First-principles data

crystal, symmetry, system, theory, result
Au-Ag-In compound Au₆Ag₅In, "Immm, #71", -, DFT (PBEsol), ΔHf -0.09 eV atom⁻¹
Zr-Ta-Ir compound Zr₂Ta₃Ir, "P6₃/mmc, #194", "neutral V_Ta, 36-site supercell", DFT (r2SCAN), density of states N(E) averaged over approximately EF ± 0.4 eV 0.747 states/eV per atom